monoclinic La6As2SeS3 (C2/m, no. 12) / HSE06 / D(E) averaged from about 0.4 eV below to about 0.4 eV above EF: 0.358 states/eV per atom
hexagonal In3Rh2La3 (P-62m, no. 189), (10-10) surface plane, 19.8 Å thick layer / SCAN+rVV10 / WF: 2.6 eV
tetragonal Al5Ni3Pt2 (P4/mmm, no. 123), (101) surface plane, 11.6 Å thick layer / HISS (remark: doubtful: it includes the strain energy of another functional's geometry) / surface energy γ: 2.3 J/m2
rhombohedral CaSrPI (R3m, no. 160), Br substitutional on I, doped with 25% bromine / HSE06 / lattice constant a: 4.403 Å / c-axis length: 22.71 Å / average of the 6 shortest interatomic distances from the doping site: 3.428 Å / relative variation of the volume per atom: -1.738 %
monoclinic ordered MoS1.5Te0.5 (P2/m, no. 10), neutral native Te interstitial, 24 atoms/cell / SCAN+rVV10 (remark: doubtful: the cell, or its vacuum, may be too small for this result) / theoretical E_gap (HOMO-LUMO): 0.000 eV
tetragonal Ir2Nb (I4_1/amd, no. 141) / LDA (remark: doubtful: it includes the strain energy of another functional's geometry) / formation energy from the elements: -0.6 eV per atom
monoclinic Al2Au4CaSr (C2/m, no. 12) / PET-OMat-S (machine-learned potential) / incompressibility: 52 GPa
β-TiBa2O4, Rb substitutional on Ba (6-fold site), on 1 of 8 sublattice sites / r2SCAN / total magnetic moment per cell: 1 μ_B / maximum site-projected spin moment: 0.468 μ_B
rhombohedral CrInO3 (R-3, no. 148) / HSE06 / formation energy from the elements: -1.9 eV per atom
orthorhombic ZrPbO3 (Pbam, no. 55), Ag substitutional on Pb (8-fold site), on 1 of 8 sublattice sites / DD-RSH-CAM / theoretical largest eigenvalue gap in the neighborhood of the Fermi level: 2.965 eV / theoretical E_gap (HOMO-LUMO): 1.499 eV / total magnetic moment per cell: 1 μ_B / maximum site-projected spin moment: 0.244 μ_B
hexagonal Ag6Pt3NiY6 (P-6, no. 174) / r2SCAN / formation energy from the elements: -0.7 eV per atom
cubic Co4Nb4Si3Ge (P-43m, no. 215) / OFR2 / atomic volume: 15 Å³/atom
orthorhombic Ir2FeCr (Pmm2, no. 25), neutral interstitial C atom, 32 atoms/cell / r2SCAN (remark: doubtful) / spin polarization near the Fermi level: -5.82 % / total magnetic moment per cell: 8.238 μ_B / maximum site-projected spin moment: 2.761 μ_B
orthorhombic Hg2CdS2Se (Cmc2_1, no. 36), (010) surface plane, 7.3 Å thick layer / PBEsol+D3(BJ) / valence band maximum below the vacuum level: 5.5 eV
trigonal TaTi2C2N (P-3m1, no. 164), (10-10) surface plane, 10.6 Å thick layer / N12 / theoretical energy gap: 0.0 eV
alpha-quartz GeO2 (P3121), Cd substituting for Ge, 1 in 9 / r2SCAN / substitution energy E_sub: 6.7 eV
orthorhombic ordered W0.5Mo0.5Ge2 (Cmmm, no. 65), (010) surface plane, 16.4 Å thick layer / r2SCAN / WF: 4.5 eV
rhombohedral SnPb2Mg2S5 (R3m, no. 160) / r2SCAN / atomic volume: 23 Å³/atom
YCu4Al2 (I4/mmm), (101) surface, 7.9 Å film / r2SCAN (remark: doubtful) / D(E) averaged from about 0.2 eV below to about 0.2 eV above EF: 0.335 states/eV per atom
monoclinic Al3Cu7Ca2 (P2/m, no. 10), Si substitutional on Al (next to 2 Al and 6 Cu), on 1 of 6 sublattice sites / PBEsol / substitution energy E_sub: -0.2 eV
orthorhombic GaIn3Se3S (Pmc2_1, no. 26), free-standing 2D crystal, 2-layer-thick film / LDA / theoretical energy gap: 1.0 eV
Fe2NiTe2 (Ibam), sheet, 1 layer / r²SCAN+D3(BJ) / D(E) averaged from about 0.2 eV below to about 0.2 eV above EF: 0.586 states/eV per atom / spin polarization near the Fermi level: -28.05 % / maximum site-projected spin moment: 3.121 μ_B
orthorhombic CuAu2 (Pnma, no. 62), (010) surface plane, 6.0 Å thick layer / MACE-MPA-0 (machine-learned potential) / surface energy γ: 0.9 J/m2
trigonal CdPb5S6 (P-3m1, no. 164), (10-10) surface plane, 7.1 Å thick layer / MS-PBEl (remark: doubtful: it includes the strain energy of another functional's geometry) / surface energy γ: 0.3 J/m2